Computed values

Compound	Case	Functional	Remark	Result
the reaction star-C4* → CCC* + C* on Ni-terminated δ-Ni2Si(100) (axes b < a < c)	star-C4: three bare carbon atoms around a fourth	harmonic transition-state theory on optB88-vdW//rev-vdW-DF2	the same calculation in rev-vdW-DF2 missed its lab check on barriers; the surface itself rearranges	base-10 logarithm of the forward reaction rate constant in s⁻¹ at 200 °C 4.8; base-10 logarithm of the forward reaction rate constant in s⁻¹ at 300 °C 6.3; base-10 logarithm of the forward reaction rate constant in s⁻¹ at 400 °C 7.4
the reaction Co(CH3NC(CH3)NCH2)(Me-amd)* → Co(Me-amd)* + CH3NC(CH3)NCH2* on Co(0001)	Me-amd: N,N'-dimethylacetamidinate	harmonic transition-state theory on optB88-vdW//rev-vdW-DF2	the same calculation in rev-vdW-DF2 missed its lab check on barriers	base-10 logarithm of the forward reaction rate constant in s⁻¹ at 200 °C 4.9; base-10 logarithm of the forward reaction rate constant in s⁻¹ at 300 °C 6.6; base-10 logarithm of the forward reaction rate constant in s⁻¹ at 400 °C 7.7; log10 of the reverse rate constant in s⁻¹ at 300 °C, per site at unit coverages 4.2
SiH₃I* → SiH₃* + I* on Co/Si-terminated CoSi(100)	-	harmonic transition-state theory on r2SCAN+rVV10//rev-vdW-DF2	the same calculation in rev-vdW-DF2 missed its lab check on barriers; it probably has a faster way to split; the slab's lower magnetic state isn't used	base-10 logarithm of the forward reaction rate constant in s⁻¹ at 200 °C 9.2; base-10 logarithm of the forward reaction rate constant in s⁻¹ at 300 °C 9.8; base-10 logarithm of the forward reaction rate constant in s⁻¹ at 400 °C 10.2; log10 of the reverse rate constant in s⁻¹ at 300 °C, per site at unit coverages 8.0; log10 of the fraction of gas-phase collisions with the surface that lead to reaction at 300 °C 0.0
CH₂NCH* → CH₂NC* + H* step on the Si-terminated IrSi(011) slab (axes b < a < c)	-	harmonic transition-state theory on optB88-vdW//rev-vdW-DF2	the same calculation in rev-vdW-DF2 missed its lab check on barriers	base-10 logarithm of the forward reaction rate constant in s⁻¹ at 200 °C 5.8; base-10 logarithm of the forward reaction rate constant in s⁻¹ at 300 °C 7.1; base-10 logarithm of the forward reaction rate constant in s⁻¹ at 400 °C 8.0; log10 of the reverse rate constant in s⁻¹ at 300 °C, per site at unit coverages 6.1
the reaction RuCp2* → Ru(cyclo[CCHCHCHCH])(Cp)* + H* on Ru(0001) precovered with 7.5 H per nm²	1.59 nm² cell	harmonic transition-state theory on RPBE//rev-vdW-DF2	may be too fast, as any rise to the separated fragments isn't counted; the reactant is unbound in this method, so this means little	base-10 logarithm of the forward reaction rate constant in s⁻¹ at 200 °C 11.9; base-10 logarithm of the forward reaction rate constant in s⁻¹ at 300 °C 12.1; base-10 logarithm of the forward reaction rate constant in s⁻¹ at 400 °C 12.2
Al(CH₃)₃* → Al(CH₃)₂* + CH₃* on Mo(110) with 7.1 CH₃/nm² preadsorbed	cell cross-section 1.12 nm^2	harmonic transition-state theory on optB88-vdW//rev-vdW-DF2	the same calculation in rev-vdW-DF2 missed its lab check on clean surfaces' barriers; the layer rearranges into a higher form than its reference, and a lower one may exist; getting through the layer probably has a higher barrier; may be too fast, as any rise to the separated fragments isn't counted	base-10 logarithm of the forward reaction rate constant in s⁻¹ at 200 °C 0.0; base-10 logarithm of the forward reaction rate constant in s⁻¹ at 300 °C 1.7; base-10 logarithm of the forward reaction rate constant in s⁻¹ at 400 °C 3.0; log10(sr) at 300 °C, with sr the reactive sticking coefficient without blocking by the layer -9.8
*CH₃CHCHC(CH₃)O → *CH₃CCHC(CH₃)O + *H on RuAl(100) (Al-terminated)	-	harmonic transition-state theory on RPBE//rev-vdW-DF2	-	base-10 logarithm of the forward reaction rate constant in s⁻¹ at 200 °C 1.8; base-10 logarithm of the forward reaction rate constant in s⁻¹ at 300 °C 3.9; base-10 logarithm of the forward reaction rate constant in s⁻¹ at 400 °C 5.4; log10 of the reverse rate constant in s⁻¹ at 300 °C, per site at unit coverages 10.6; log10 of the fraction of gas-phase collisions with the surface that lead to reaction at 300 °C -1.4
transfer of C₂H₄ from adsorbed W(C₂H₄) to the W(110) surface, leaving a W adatom	-	harmonic transition-state theory on optB88-vdW//rev-vdW-DF2	the same calculation in rev-vdW-DF2 missed its lab check on barriers	base-10 logarithm of the forward reaction rate constant in s⁻¹ at 200 °C 9.3; base-10 logarithm of the forward reaction rate constant in s⁻¹ at 300 °C 10.0; base-10 logarithm of the forward reaction rate constant in s⁻¹ at 400 °C 10.5; log10 of the reverse rate constant in s⁻¹ at 300 °C, per site at unit coverages 8.6